Simulation summary

| Formula | Symmetry | System | Functional | Remark | Conduction-band effective mass [m_0] |
|---|---|---|---|---|---|
| Na₄NbO₁₂Ta₃ | #229 | - | r2SCAN | doubtful | 0.43 |
| C₂H₅N₃O₃ | #9 | at 3 GPa | HSE06+D3(BJ) | - | 2.07 |
| C₁₄H₁₂F₁₂I₂N₂ | #2 | at 6 GPa | r2SCAN | doubtful | 4.76 |
| CaCs₂S₄Zn₂ | #12 | ε = +2% along [010], all other strain components zero | r2SCAN | - | 0.32 |